Formula & Case & Theory & Remark & Defect-induced change in the 1s binding energy of one nitrogen atom 5.0 Å from the center of the defect (initial-state model, relative to the perfect crystal) [eV] & Defect-induced change in the 1s binding energy of one nitrogen atom 5.2 Å from the center of the defect (initial-state model, relative to the perfect crystal) [eV] \\
\hline
wurtzite aluminum nitride & ($\mathrm{Ge_{Al}}$ + $\mathrm{S_{N}}$) complex, charge -2 & r2SCAN meta-GGA & such values missed their lab check & -1.20 & -1.20 \\